Calculated properties

compound, symmetry, system, functional, remark, result
cubic Mo, Im-3m, "adsorbed H* on the (110) facet, unreconstructed, with the step along [1-11], on the vicinal (5 4 -1) surface with terraces 11.5 Å wide, one H per 8.1 Å of step, with H at the step, bonded to 2 Mo of the step's edge and 1 Mo of the step's foot", GGA-PBEsol, converged only to about 0.04 eV, work function change relative to the clean surface 0.01 eV
β-Ga2O3, C2/m, "substitutional antimony on the gallium site (SbGa), octahedral Ga site, charge +2, no free-carrier scattering, averaged over directions", PBEsol (partly with r2SCAN force constants) + T-matrix and Boltzmann transport, the same calculation in r2SCAN missed its lab check on dopants that give free carriers; the defect's scattering is probably a little low, defect density required to reduce the lattice thermal conductivity by 10% at room temperature 1.2e+20 per cm³
Li + Rh system (two neutral atoms in free space), -, "lowest electronic state found, the interaction energy over the bare nuclei's repulsion", scalar-relativistic r2SCAN, not checked against measurements, Coulomb screening function at an internuclear distance of 0.1 Å 0.470; Coulomb screening function at an internuclear distance of 0.125 Å 0.405; Coulomb screening function at an internuclear distance of 0.15 Å 0.351; Coulomb screening function at an internuclear distance of 0.2 Å 0.275; Coulomb screening function at an internuclear distance of 0.25 Å 0.223; Coulomb screening function at an internuclear distance of 0.3 Å 0.181
"thermal ALD of RhSi on Si-terminated MnP-type RhSi(011) (axes b < a < c) from RhH(PF3)4, then SiCl4, then H2", -, "doses: 10 Pa for 2 s then 100 Pa for 10 s then 100 Pa for 10 s, with 5 s purges", a mean-field microkinetic model on optB88-vdW//rev-vdW-DF2 (worse than guessing on published processes), "this model missed its lab check; growth from the precursor alone may be false; no growth of RhSi, with solid Rh2P favoured; that may be false, as this functional puts deposition too far uphill; not yet steady", net Rh growth per cycle at 200 °C 0.029 atoms/nm²; net Si growth per cycle at 200 °C 0.00 atoms/nm²
cubic In3AlAs4, P-43m, "boron interstitial (B_i), an ordered alloy", DD-RSH-CAM, -, minimum B–As interatomic distance in charge state +3 2.07 Å; minimum B–As interatomic distance in charge state +1 1.85 Å
transition state of the gas-phase protolysis NiCp2 + CH3OH → Ni(CH3O)Cp + CpH, -, triplet path, ωB97X-D3(BJ), -, forming H–C bond length 1.26 Å; MBO of the forming H–C bond 0.62
interstitial F in amorphous In-Zn oxide (In:Zn = 1:1), -, "at a site where it rests at charge -1 as a fluoride ion, with F bonded to Zn at 2.15 Å, In at 2.17 Å, Zn at 2.29 Å, Zn at 2.42 Å, Fermi level at the conduction band minimum, against ½F2", DD-PBE0, a learned potential made the glass; not checked against measurements; one site in one model, defect formation energy E^f[X^q] for q = -1 -2.99 eV
splitting of the silicon–hydrogen bond of Si(SiH3)(OH)2–H (a cluster mimicking silicon) by the F⁻ anion in water, -, "3 further explicit waters, etchant at 1 mol/L, associative path", ωB97M-V/C-PCM//B3LYP-D4, this method missed its lab check; the change with temperature is unreliable, log10 of the reaction rate per bond in 1/s from the Eyring equation at 80 °C with 1 M etchant 2.6
As + Pd system (two neutral atoms in free space), -, "lowest electronic state found, relative to the separate atoms", scalar-relativistic Hartree-Fock, not checked against measurements, interatomic potential at 2.2 Å -0.141 eV
HfO2, -, "recoiling O atom, monoclinic baddeleyite structure, axes a < b < c, β = 99°, bonded to 3 Hf, 192-atom cell at 0 K, kicked about 3° off the line of one of its bonds, away from that neighbour, 33° from pointing at a bonded neighbour, 112° from the c axis, on a line that passes 1.0 Å from the O atom 2.3 Å ahead, one trajectory after a recoil of 29.7 eV", r2SCAN molecular dynamics, -, "number of Hf lattice sites left unoccupied 0.00; number of O lattice sites left unoccupied 1; number of surviving interstitials, off-site atoms and antisites 2; number of atoms relocated to another lattice site of their own species 0.00; final PKA distance d_final from its starting site 4.0 Å"
OH-terminated amorphous TiO2 (4.1 OH nm⁻²), -, "reaction [C4H9S]* + Ti(NMe2)4 → NMe2* + [C4H9S]Ti(NMe2)3 (Ti(NMe2)4 = tetrakis(dimethylamido)titanium) at a full inhibitor layer of butanethiol (bound by BuSH + OH* → C4H9S* + H2O; 2.7 per nm²), 1.46 nm² cell", r2SCAN+rVV10, not checked against measurements; in the adsorbed product the ligand only bridges to the surface; one patch of a glass that a learned potential made, "final-state energy with products adsorbed, relative to reactants at infinite separation -1.52 eV"
hexagonal CdSe, P63mc, extrinsic (extra-plane) stacking fault on (0001), r²SCAN, not checked against measurements, fault energy per unit area 1.9 mJ/m²; unrelaxed fault energy 2.0 mJ/m²
cubic RuAl, Pm-3m, N bound to the Al vacancy, RPBE on rescaled r2SCAN geometries, "not checked against measurements; the lone vacancy reconstructs, with one Ru atom moved from its own site to a site of Al", log10 of the vacancy-to-host-atom ratio at which half of the nitrogen is trapped at 100 °C -8.5; log10 of the vacancy-to-host-atom ratio at which half of the nitrogen is trapped at 400 °C -4.8; log10 of the vacancy-to-host-atom ratio at which half of the nitrogen is trapped at 800 °C -3.1
InAs (F-43m) with Si replacing 3.12% of the As atoms (5.6×10²⁰ cm⁻³), -, "periodic array of neutral dopants, at the undoped r2SCAN+rVV10 lattice, no spin-orbit coupling", HSE06 on r2SCAN geometries, not checked against measurements, number of mobile holes per impurity atom 1; calculated band gap E_g of the undoped host 0.381 eV
2H-WS2, P63/mmc, substitutional palladium on the tungsten site (PdW), HSE, less sure for a partly filled d or f shell, acceptor ionization energy (0/-) 0.65 eV; (0/-) level's depth below the conduction band minimum 0.94 eV
gas-phase reaction Al(CH3CH(CH3)O)(CH3)2 + SiH(OSiH3)3 → AlH(CH3CH(CH3)O)(CH3) + Si(CH3)(OSiH3)3, -, second reactant: a molecular model of a hydride; surface modeled: silica, transition-state theory with Eckart tunneling on ωB97M-V//ωB97X-D3(BJ), not checked against measurements, "log10 rate constant (cm3 molecule-1 s-1, 100 °C, high-P limit) -30.7; log10 rate constant (cm3 molecule-1 s-1, 200 °C, high-P limit) -27.9; log10 rate constant (cm3 molecule-1 s-1, 300 °C, high-P limit) -26.0; log10 rate constant (cm3 molecule-1 s-1, 400 °C, high-P limit) -24.7"